compound & symmetry & system & method & remark & result \\
\hline
IrMoO5 & Amm2 & +2.4% biaxial strain in the (001) plane & r2SCAN & doubtful & strain energy 24.62 meV/atom \\
trigonal ordered Hg$_{0.5}$Zn$_{0.5}$S & No. 156 & +4.5% shear strain between [1-100] and [11-20] & Stillinger-Weber (force field) & - & strain energy 4.334 meV/atom; shear stress 1.343 GPa \\
PtPb & P63/mmc & -1% biaxial strain in the (10-10) plane & PET-MAD-S 1.6 (machine-learned potential) & - & strain energy 2.249 meV/atom; average in-plane stress (σ$_{xx}$ + σ$_{yy}$)/2 (tensile > 0) -1.570 GPa \\
tetragonal KGaSe$_2$ & No. 122 & +0.8% biaxial strain in the (001) plane & PET-MAD-S 1.6 (machine-learned potential) & - & strain energy 0.727 meV/atom; average in-plane stress (σ$_{xx}$ + σ$_{yy}$)/2 (tensile > 0) 0.494 GPa \\
monoclinic Sc$_5$InN$_6$ & No. 12 & -1.6% biaxial strain in the (001) plane & PBE & - & strain energy 8.056 meV/atom; average in-plane stress (σ$_{xx}$ + σ$_{yy}$)/2 (tensile > 0) -6.898 GPa \\
monoclinic YSc$_4$N$_5$ & No. 12 & -4.5% biaxial strain in the (010) plane & PET-OMAD-S (machine-learned potential) & - & strain energy 70.47 meV/atom; average in-plane stress (σ$_{xx}$ + σ$_{yy}$)/2 (tensile > 0) -22.74 GPa \\
W2MoS3Se3 & Cm & -1.6% biaxial strain in the (001) plane & GFN1-xTB (tight binding) & - & strain energy 4.306 meV/atom; average in-plane stress (σ$_{xx}$ + σ$_{yy}$)/2 (tensile > 0) -2.529 GPa \\
monoclinic HfZr$_5$N$_6$ & No. 12 & +2% biaxial strain in the (100) plane & PET-OMAD-S (machine-learned potential) & - & strain energy 12.66 meV/atom; average in-plane stress (σ$_{xx}$ + σ$_{yy}$)/2 (tensile > 0) 8.480 GPa \\
monoclinic TaNbO$_5$ & No. 12 & +2% uniaxial strain along [010], other dimensions held & PET-OMat-S (machine-learned potential) & - & strain energy 10.88 meV/atom; tension-positive uniaxial stress 11.88 GPa \\
orthorhombic PbHg$_2$ZnTe$_4$ & No. 25 & -0.5% biaxial strain in the (001) plane & PBE & - & strain energy 0.422 meV/atom; average in-plane stress (σ$_{xx}$ + σ$_{yy}$)/2 (tensile > 0) -0.140 GPa \\
rhombohedral ordered PbSe$_{0.5}$Te$_{0.5}$ & No. 166 & +0.5% biaxial strain in the (0001) plane & r2SCAN & - & strain energy 0.323 meV/atom; average in-plane stress (σ$_{xx}$ + σ$_{yy}$)/2 (tensile > 0) 0.338 GPa \\
rhombohedral In$_2$GaAlO$_6$ & No. 146 & +1% biaxial strain in the (11-20) plane & PBEsol & - & strain energy 1.841 meV/atom; average in-plane stress (σ$_{xx}$ + σ$_{yy}$)/2 (tensile > 0) 2.937 GPa \\
monoclinic Sr$_3$CdFe$_2$O$_6$ & No. 12 & -0.8% biaxial strain in the (100) plane & PET-OMat-S (machine-learned potential) & - & strain energy 1.097 meV/atom; average in-plane stress (σ$_{xx}$ + σ$_{yy}$)/2 (tensile > 0) -1.444 GPa \\
tetragonal cuprous aluminate (CuAlO$_2$) & No. 122 & +2.4% biaxial strain in the (001) plane & SevenNet-0 (machine-learned potential) & - & strain energy 5.667 meV/atom; average in-plane stress (σ$_{xx}$ + σ$_{yy}$)/2 (tensile > 0) 3.260 GPa \\
monoclinic ordered Hf$_{0.5}$Zr$_{1.5}$Cu & No. 10 & +4.5% shear strain between [001] and [010] & PET-OMat-S (machine-learned potential) & - & strain energy 6.434 meV/atom; shear stress 2.372 GPa \\
WMo3S4Se4 & P3m1 & +1.8% shear strain between [11-20] and [1-100] & GFN1-xTB (tight binding) & - & strain energy 1.107 meV/atom; shear stress 1.065 GPa \\
gamma-yttrium pyrosilicate & - & -1.5% biaxial strain in the (001) plane & PET-OMat-S (machine-learned potential) & - & strain energy 4.092 meV/atom; average in-plane stress (σ$_{xx}$ + σ$_{yy}$)/2 (tensile > 0) -3.370 GPa \\
tetragonal ordered InP$_{0.5}$As$_{0.5}$ & No. 115 & +2.25% uniaxial strain along [001], other dimensions held & GFN1-xTB (tight binding) & - & strain energy 3.255 meV/atom; tension-positive uniaxial stress 1.687 GPa \\
LiSbS2 & C2/c & +1.6% uniaxial strain along [010], other dimensions held & LDA & doubtful & strain energy 1.513 meV/atom; tension-positive uniaxial stress 1.367 GPa \\
trigonal Cd$_4$SSe$_2$Te & No. 156 & +0.5% biaxial strain in the (0001) plane & PBE & - & strain energy 0.258 meV/atom; average in-plane stress (σ$_{xx}$ + σ$_{yy}$)/2 (tensile > 0) 0.368 GPa \\
anatase-type tin dioxide & - & -3% uniaxial strain along [110], other dimensions held & PET-OMat-S (machine-learned potential) & - & strain energy 8.403 meV/atom; tension-positive uniaxial stress -6.458 GPa \\
orthorhombic Fe$_4$Co$_2$PtNi & No. 38 & -1.2% uniaxial strain along [100] & PET-OMat-S (machine-learned potential) & doubtful: it relaxed to a cell whose proportions differ from the given one's by over 8% & strain energy -0.434 meV/atom; tension-positive uniaxial stress 0.963 GPa \\
rhombohedral Al$_2$CS & No. 160 & -3% biaxial strain in the (0001) plane, other dimensions held & PBEsol & - & strain energy 27.32 meV/atom; average in-plane stress (σ$_{xx}$ + σ$_{yy}$)/2 (tensile > 0) -10.00 GPa \\
cubic Pb$_4$C$_3$Ge & No. 215 & +0.75% uniaxial strain along [110] & PET-MAD-S 1.6 (machine-learned potential) & - & strain energy 0.328 meV/atom; tension-positive uniaxial stress 0.646 GPa \\